Relaxed structures from a DFT study of interstitial H near the interface of Al2O3 on As-terminated GaAs(001)

They can include metastable forms and reference structures, such as a clean host or a free molecule. Learned potentials proposed many of the starting structures, and made any amorphous part.

A periodic cell (Al112As112Ga96H9O156, charge -1), relaxed in HSE06:
485
Lattice="11.3358 11.3358 0 -11.3358 11.3358 0 -0.0883 -0.3394 31.3893" pbc="T T T"
As -1.706 3.472 0.024
As -1.702 14.812 0.031
As 1.112 6.515 0.246
As -3.796 7.33 0.301
As -7.712 14.864 0.259
As 3.622 14.866 0.257
As 1.115 17.85 0.251
As -3.795 18.666 0.301
As -10.472 11.744 0.378
As 0.868 11.75 0.375
H 0.04 5.461 0.487
As -1.009 10.032 0.548
H 0.045 16.795 0.493
As -1.011 21.36 0.547
As -6.476 10.157 0.738
As 4.862 10.159 0.729
As -4.771 11.929 0.912
As 6.565 11.928 0.902
Ga -2.756 5.292 1.384
Ga -2.76 16.626 1.393
Ga -0.174 2.539 1.623
Ga -0.175 13.874 1.632
Ga 2.705 5.283 1.685
Ga -5.959 14.02 1.749
Ga 5.379 14.019 1.738
Ga 2.706 16.617 1.691
Ga 0.042 8.069 1.792
Ga 0.041 19.4 1.798
Ga -5.439 8.178 1.877
Ga 5.895 8.183 1.871
Ga -8.583 11.025 1.879
Ga 2.758 11.026 1.872
Ga -2.761 10.945 2.077
Ga 8.572 10.944 2.066
As 4.234 6.752 3.036
As -4.266 15.318 2.994
As 7.072 15.312 2.983
As 4.232 18.081 3.046
As 1.322 3.862 3.147
As -1.493 6.686 3.106
As -1.493 18.018 3.115
As 1.447 9.488 3.231
As 1.322 15.199 3.155
As 1.439 20.82 3.24
As -7.216 12.508 3.276
As -1.401 12.505 3.294
As 4.125 12.51 3.272
As 9.927 12.505 3.281
As -4.193 9.539 3.449
As 7.144 9.543 3.444
Ga -5.695 16.674 4.496
Ga 5.65 16.66 4.493
Ga -0.065 5.303 4.561
Ga 2.867 8.078 4.619
Ga 0.006 10.967 4.626
Ga -2.942 13.906 4.586
Ga 8.402 13.915 4.576
Ga -0.071 16.632 4.577
Ga 2.868 19.414 4.628
Ga -0.009 22.311 4.62
Ga -2.774 8.052 4.721
Ga -5.732 11.045 4.662
Ga 5.603 11.044 4.658
Ga -8.623 13.89 4.689
Ga 2.712 13.882 4.689
Ga -2.784 19.385 4.72
As -1.485 3.93 6.028
As -4.304 6.674 6.029
As 1.393 6.691 6.003
As -7.123 9.565 6.045
As 4.214 9.567 6.04
As -4.298 12.458 6.035
As 7.046 12.46 6.03
As -7.106 15.299 5.99
As -1.492 15.26 6.041
As 4.223 15.294 6.001
As -4.307 18.022 6.044
As 1.391 18.024 6.008
As -1.397 9.564 6.054
As -9.978 12.394 6.065
As 1.37 12.394 6.079
As -1.397 20.887 6.06
Ga -5.707 8.118 7.445
Ga 0.01 8.135 7.442
Ga 8.477 10.996 7.436
Ga 5.618 13.866 7.444
Ga -0.074 2.484 7.455
Ga -2.884 5.308 7.486
Ga 2.81 5.32 7.46
Ga 5.642 8.156 7.455
Ga -8.57 10.964 7.478
Ga -2.884 10.993 7.467
Ga 2.801 10.979 7.487
Ga -0.073 13.812 7.468
Ga -5.734 13.852 7.463
Ga -2.893 16.642 7.5
Ga 2.805 16.66 7.479
Ga 0.016 19.463 7.463
As -4.241 9.473 8.83
As -7.206 12.457 8.83
As 1.369 3.897 8.866
As -1.432 6.736 8.86
As 4.215 6.755 8.883
As 1.393 9.541 8.89
As 7.064 9.576 8.867
H -4.315 12.356 8.944
As -1.454 12.397 8.9
As 4.23 12.426 8.869
As 9.871 12.402 8.89
As -4.306 15.238 8.907
As 1.372 15.228 8.873
As 7.035 15.237 8.899
As -1.441 18.075 8.866
As 4.198 18.095 8.897
As 1.396 20.862 8.905
Ga -5.287 11.402 9.908
Ga -0.047 5.31 10.284
Ga -2.851 8.116 10.306
Ga 2.803 8.15 10.327
Ga -0.04 10.953 10.295
Ga 5.662 11.021 10.291
Ga -8.568 13.824 10.314
Ga -2.898 13.8 10.327
Ga 2.799 13.824 10.305
Ga 8.453 13.82 10.316
Ga -5.693 16.686 10.303
Ga -0.032 16.663 10.303
Ga 5.64 16.693 10.301
Ga -2.852 19.486 10.296
Ga -0.036 22.29 10.29
Ga 2.868 19.554 10.393
As -6.968 9.751 11.555
As -1.502 3.945 11.721
As 1.377 6.703 11.722
As -1.483 9.562 11.739
As 4.231 9.609 11.697
As -9.952 12.356 11.702
As 1.384 12.37 11.69
As -7.111 15.267 11.705
As -1.493 15.293 11.713
As 4.223 15.276 11.707
As -4.253 18.07 11.74
As 1.401 18.061 11.716
As -1.47 20.896 11.739
As -4.271 6.738 11.753
As 7.078 12.399 11.761
As -4.221 12.434 11.859
Ga -0.093 2.442 13.023
Ga -5.713 8.282 13.022
Ga -0.096 13.794 13.022
Ga -0.09 8.086 13.113
Ga 5.682 8.218 13.083
Ga -8.445 10.948 13.087
Ga 5.678 13.901 13.114
Ga -0.071 19.419 13.12
Ga 2.799 5.301 13.162
Ga 2.828 11.009 13.15
Ga 8.488 10.974 13.223
Ga -5.664 13.91 13.151
Ga 2.798 16.656 13.171
Ga -2.904 5.326 13.252
Ga -2.844 10.966 13.265
Ga -2.883 16.659 13.254
As 1.354 3.765 14.446
As 1.36 15.105 14.447
As 4.288 6.806 14.499
As 1.369 9.498 14.466
As -7.105 12.514 14.5
As 4.25 12.523 14.504
As 4.298 18.161 14.485
As 1.387 20.842 14.453
As -4.324 9.525 14.629
As 7.03 9.541 14.631
As -1.376 12.426 14.574
As 9.942 12.423 14.563
As -1.442 6.727 14.675
As -4.3 15.232 14.716
As 7.031 15.215 14.702
As -1.433 18.066 14.68
Ga -0.119 5.034 15.909
Ga 2.82 8.168 15.903
Ga 0.109 10.97 15.932
Ga -5.685 11.133 15.916
Ga 5.653 11.128 15.924
Ga -0.112 16.371 15.917
Ga 2.821 19.507 15.897
Ga 0.111 22.299 15.914
Ga -8.549 13.825 16.007
Ga 2.791 13.834 16.008
Ga -5.85 16.655 16.038
Ga 5.481 16.658 16.017
Ga -2.814 8.225 16.129
Ga -2.801 13.764 16.115
Ga 8.531 13.761 16.112
Ga -2.798 19.562 16.135
As 1.922 6.062 17.002
As 1.93 17.398 17.005
As -7.661 10.199 17.156
As -1.794 10.171 17.152
As 3.68 10.194 17.158
As 9.547 10.176 17.153
As 3.677 4.364 17.443
As -9.478 11.926 17.42
As 1.87 11.927 17.42
As 3.688 15.701 17.439
As -1.207 3.589 17.523
As -4.283 6.674 17.517
As -1.205 14.927 17.529
As -4.282 18.021 17.521
As -4.303 12.346 17.576
As 7.034 12.345 17.578
H -5.396 13.427 17.78
H 5.938 13.424 17.777
H 1.459 6.334 18.417
H 1.468 17.657 18.422
Al -2.633 5.208 18.595
Al -2.634 16.546 18.596
Al -1.302 9.838 19.412
Al -1.301 21.174 19.413
Al -7.106 10.253 19.496
Al 4.231 10.252 19.5
O -1.599 6.112 19.702
Al -4.943 7.386 19.728
Al 6.394 7.387 19.733
O -1.599 17.45 19.704
O -0.44 8.33 19.96
O -6.278 8.721 20.011
O 5.058 8.721 20.015
O -0.439 19.667 19.961
O -2.927 10.129 20.128
O 8.409 10.128 20.128
O -6.041 11.613 20.096
O 5.295 11.614 20.097
O -3.149 4.338 20.162
O 2.229 7.482 20.25
O -8.767 10.297 20.188
O 2.568 10.296 20.187
O -3.151 15.677 20.163
Al -4.064 11.466 20.256
Al 7.273 11.464 20.26
O -8.61 13.322 20.274
O 2.726 13.322 20.273
O 2.23 18.818 20.25
Al 1.184 9.069 20.403
O 0.059 10.648 20.422
Al -9.857 11.901 20.402
Al 1.479 11.901 20.404
O -5.858 14.575 20.429
O 5.479 14.575 20.428
Al 1.185 20.405 20.403
O 0.058 21.985 20.425
O -6.212 6.251 20.464
O 5.124 6.251 20.466
O 0.259 1.957 20.61
O 0.358 4.627 20.633
O -3.075 12.937 20.565
O 8.261 12.936 20.565
Al -6.895 13.121 20.577
Al 4.441 13.122 20.577
O 0.26 13.293 20.61
O 0.358 15.964 20.634
Al -7.397 7.547 20.709
Al 3.938 7.545 20.71
O 2.843 4.675 20.824
Al 1.551 5.901 20.802
O -3.595 7.746 20.798
O 7.742 7.746 20.802
Al -4.087 14.4 20.813
Al 7.249 14.4 20.814
O 2.842 16.01 20.822
Al 1.551 17.238 20.801
Al 1.532 3.259 20.949
Al -1.449 4.759 20.926
Al -1.748 7.421 20.923
Al 1.532 14.596 20.948
Al -1.449 16.095 20.926
Al -1.746 18.758 20.925
Al 4.593 4.688 21.138
Al 4.593 16.025 21.137
Al -1.35 1.66 21.287
Al -1.35 12.996 21.286
Al -3.462 9.248 21.849
Al 7.876 9.247 21.853
O -1.64 3.267 22.068
O -1.732 8.903 22.149
O -4.131 10.925 22.108
O 7.206 10.924 22.109
O -1.641 14.604 22.067
O -1.594 6.055 22.179
O 1.058 9.046 22.176
O -1.593 17.391 22.18
O -1.731 20.24 22.151
O 1.058 20.383 22.176
O -9.563 11.954 22.282
O 1.775 11.953 22.282
O -6.936 13.028 22.348
O 4.401 13.029 22.348
O -7.566 7.72 22.443
O 3.769 7.72 22.444
Al -0.404 10.124 22.378
Al -0.402 21.462 22.379
O 1.331 6.363 22.519
O -1.188 11.742 22.5
O 10.147 11.743 22.502
O 1.332 17.699 22.519
O -4.325 14.239 22.59
O 7.012 14.24 22.591
O 1.475 3.438 22.895
O 1.476 14.774 22.895
O -6.484 15.853 22.855
O 4.851 15.853 22.854
Al 2.076 7.911 23.015
O -7.204 10.238 22.974
O 4.134 10.239 22.971
Al -7.935 11.724 23.019
Al 3.403 11.725 23.02
Al 2.077 19.247 23.015
O -4.652 8.532 23.168
O 6.684 8.532 23.169
Al -6.392 8.811 23.27
Al 4.943 8.811 23.27
Al -2.767 3.061 23.413
Al -5.886 13.942 23.439
Al 5.449 13.945 23.438
Al -2.767 14.396 23.412
Al 1.342 1.791 23.569
Al 1.343 13.127 23.567
Al 1.31 5.052 23.707
Al -3.817 11.563 23.736
Al 7.518 11.564 23.737
Al 1.311 16.388 23.706
Al -1.797 5.931 23.902
Al -1.797 17.266 23.903
O -0.132 10.329 24.185
O -2.694 12.885 24.227
O 8.641 12.885 24.228
O -0.132 21.664 24.186
O -2.846 4.508 24.363
O -5.314 12.271 24.361
O 6.021 12.272 24.36
O -2.846 15.843 24.362
O -2.579 7.39 24.457
Al -1.286 11.744 24.527
Al 10.049 11.745 24.528
O -8.596 12.466 24.494
O 2.741 12.466 24.494
O -2.58 18.725 24.458
O -0.031 1.794 24.615
Al 4.606 5.049 24.586
O 2.765 5.592 24.587
O -2.676 10.419 24.555
O 8.659 10.419 24.555
O -0.03 13.13 24.613
Al 4.605 16.386 24.586
O 2.764 16.929 24.586
O -0.236 5.362 24.654
O 2.062 8.477 24.671
O -0.236 16.697 24.653
O 2.061 19.812 24.671
Al -4.589 7.669 24.814
Al 6.745 7.668 24.814
O -6.402 8.243 24.939
O 4.934 8.242 24.939
O -6.369 14.653 24.947
O 4.965 14.654 24.947
O -5.048 5.936 25.014
O -5.048 17.271 25.015
Al -2.213 8.892 25.327
Al -2.214 20.227 25.328
Al 0.783 9.518 25.39
Al 0.782 20.853 25.391
Al -3.837 4.894 25.828
Al -7.849 9.006 25.798
Al 3.487 9.006 25.799
Al -3.837 16.228 25.828
O -7.083 10.597 25.951
O 4.253 10.597 25.95
Al -5.721 11.701 25.992
Al 5.614 11.703 25.991
Al -8.475 11.878 26.178
Al 2.861 11.878 26.178
O -3.753 8.521 26.257
O 7.581 8.52 26.257
O -0.602 8.751 26.282
O -0.604 20.086 26.283
Al -0.013 1.977 26.395
Al 2.741 6.028 26.372
O -9.416 10.341 26.382
O 1.92 10.341 26.382
Al -0.012 13.313 26.391
Al 2.74 17.365 26.372
O 4.156 5.034 26.475
Al -0.509 5.115 26.491
O -1.027 11.849 26.504
O 10.306 11.848 26.504
Al -0.509 16.449 26.49
O 4.156 16.372 26.475
O -2.345 5.611 26.599
O -2.344 16.944 26.598
Al -6.595 14.719 26.721
Al 4.74 14.721 26.721
O 1.713 1.862 26.816
O -6.873 12.851 26.829
O 4.463 12.852 26.828
O 1.713 13.198 26.816
O -4.35 11.393 26.927
O 6.987 11.396 26.924
O -0.711 3.46 26.967
O 1.147 5.608 26.953
O 3.174 7.68 26.956
O -0.71 14.794 26.966
O -4.776 15.171 26.956
O 6.559 15.173 26.955
O 1.146 16.944 26.953
O 3.172 19.017 26.956
Al -3.611 8.402 27.981
Al 7.722 8.399 27.981
Al -0.212 8.685 28.099
Al -0.216 20.021 28.1
Al -0.998 11.647 28.272
Al 10.333 11.646 28.272
Al -2.501 5.65 28.375
O -7.562 14.487 28.411
O 3.775 14.49 28.41
Al -2.501 16.982 28.375
O -3.906 6.739 28.482
O -3.906 18.071 28.482
Al 1.732 2.354 28.559
O -0.779 5.511 28.634
O -1.919 8.602 28.611
Al -4.391 11.462 28.64
Al 6.944 11.466 28.637
Al 1.73 13.689 28.559
O -0.78 16.844 28.636
O -1.924 19.938 28.611
O -0.121 1.765 28.717
O 1.047 7.619 28.668
Al 2.966 7.709 28.747
O 0.204 10.339 28.658
Al -6.882 12.731 28.735
Al 4.454 12.733 28.733
O -0.12 13.101 28.72
Al -4.523 14.907 28.728
Al 6.812 14.911 28.727
O 1.044 18.954 28.668
Al 2.962 19.045 28.748
O 0.199 21.674 28.658
O -2.858 4.026 28.874
Al 1.056 5.738 28.887
O -2.856 15.358 28.875
Al 1.055 17.073 28.886
O -6.191 11.094 28.995
O 5.146 11.097 28.99
O -5.096 13.264 28.979
O 6.24 13.267 28.978
Al -0.777 3.533 29.053
O 1.075 3.893 29.128
O 2.919 5.898 29.058
O -2.525 11.346 29.105
O 8.805 11.344 29.105
O -8.665 12.225 29.061
O 2.672 12.226 29.06
Al -0.776 14.868 29.057
O 1.076 15.229 29.129
O 2.917 17.236 29.058
O -4.214 9.536 29.208
O 7.113 9.533 29.207
O -6.495 7.797 29.283
O 4.844 7.792 29.28
O -8.399 9.428 29.371
O 2.945 9.428 29.366
O -5.668 16.198 29.39
O 5.666 16.202 29.389
Al 3.91 4.489 29.621
Al 1.757 10.748 29.554
Al -9.584 10.75 29.555
Al 3.909 15.827 29.619
Al -5.227 6.578 29.731
Al 6.111 6.574 29.732
Al -6.59 9.549 29.739
Al 4.759 9.547 29.73
Al -2.531 9.727 29.951
Al 8.798 9.723 29.952
H -4.48 11.761 30.845
H 6.855 11.763 30.836
